crystal & symmetry & system & theory & remark & result \\
\hline
dimerized 2×1 (100) surface of Si0.5Ge0.5 with one hydrogen atom chemisorbed on each dimer atom & - & band of the Ge-H stretch of GeH bonded to Ge and two Si (one mode per cell) at the reacting site before the step Si-H* + HfCl4 → Si-HfCl3* + HCl, simulation cell of 1.2 nm² & rev-vdW-DF2 & one random arrangement of the alloy & harmonic wavenumber 1976 cm-1 \\
wurtzite AlN & P63mc & interstitial Fe, charge +2, no free-carrier scattering, 1e20 defects/cm³ & r2SCAN + T-matrix and Boltzmann transport & this method missed its lab check on dopants that give free carriers; the defect's scattering is probably a little low & lattice thermal conductivity at 300 K (perpendicular to c) 176 W/(m K); lattice thermal conductivity at 300 K (along c) 162 W/(m K) \\
gallium nitride (GaN) & - & pair made of a fluorine-on-nitrogen substitution and an oxygen-on-nitrogen substitution, charge-state-specific ground-state geometry & r2SCAN & not checked against measurements & lowest principal value of the elastic dipole (positive if it expands the crystal) (charge +1, Fermi level at the valence band top) -2.7 eV; middle principal value of the elastic dipole (positive if it expands the crystal) (charge +1, Fermi level at the valence band top) 9.3 eV; highest principal value of the elastic dipole (positive if it expands the crystal) (charge +1, Fermi level at the valence band top) 15.8 eV \\
AlF on Rh(111) & - & - & RPBE//rev-vdW-DF2 & the same calculation in rev-vdW-DF2 missed its lab check & adsorption energy (negative if bound) -2.78 eV; formation energy (against Al(s), HF(g) and H2(g)) -2.72 eV \\